Simulation summary

Co1 Cu1 Hf1 in Cmcm, No. 63 by r2SCAN => free-carrier plasma energy without interband screening 4.11 eV, smallest principal Drude plasma energy ħω_p 3.63 eV, ħω of the lowest plasmon 15.18 eV, plasmonic quality factor −ε_1/ε_2 at 633 nm 0.01, solar absorptivity of the opaque material 38 %, visible transmittance T_vis at a film thickness of 10 nm 17 %
Sr2Ni4GeAs3 in P-4m2 by r2SCAN => free-carrier plasma energy without interband screening 4.26 eV, smallest principal Drude plasma energy ħω_p 3.19 eV, ħω of the lowest plasmon 15.29 eV, plasmonic quality factor −ε_1/ε_2 at 633 nm 0.48, solar absorptivity of the opaque material 43 %, visible transmittance T_vis at a film thickness of 10 nm 47 %